Simulation summary

## BaAuSbSe3 (P21/m), 197Au Mössbauer spectrum
r2SCAN+rVV10 results
quadrupole splitting (Au): -0.97 mm/s
field gradient Vzz (Au): -8.58 ×10²¹ V/m²
field gradient's asymmetry (Au): 0.62

## CuAgAu (P21/m), Mössbauer signal from 197Au nuclei
r²SCAN results
quadrupole splitting (Au): -1.46 mm/s
field gradient Vzz (Au): -13.8 ×10²¹ V/m²
field gradient's asymmetry (Au): 0.02

## La2YAu (Imm2), Mössbauer signal from 197Au nuclei
r²SCAN results
quadrupole splitting (Au): -1.54 mm/s
field gradient Vzz (Au): -14.3 ×10²¹ V/m²
field gradient's asymmetry (Au): 0.29

## Pd3Au2Sn2 (R-3m), Mössbauer signal from 197Au nuclei
r²SCAN results
quadrupole splitting (Au): -1.11 mm/s
field gradient Vzz (Au): -10.5 ×10²¹ V/m²
field gradient's asymmetry (Au): 0.00

## LaIrAl (Pnma), 193Ir Mössbauer spectrum
r²SCAN results
quadrupole splitting (Ir): 3.06 mm/s
field gradient Vzz (Ir): 19.8 ×10²¹ V/m²
field gradient's asymmetry (Ir): 0.06

## SrIr4Si2 (P42/mnm), 193Ir Mössbauer spectrum
r²SCAN results
quadrupole splitting (Ir): -2.15 mm/s
field gradient Vzz (Ir): -14.0 ×10²¹ V/m²
field gradient's asymmetry (Ir): 0.00

## Y2IrGe (P21/m), Mössbauer signal from 193Ir nuclei
r²SCAN results
quadrupole splitting (Ir): 5.83 mm/s
field gradient Vzz (Ir): 36.3 ×10²¹ V/m²
field gradient's asymmetry (Ir): 0.51

## AuIrF6 (P-1), Mössbauer signal from 197Au nuclei
r²SCAN results
quadrupole splitting (Au): -1.89 mm/s
field gradient Vzz (Au): -17.3 ×10²¹ V/m²
field gradient's asymmetry (Au): 0.42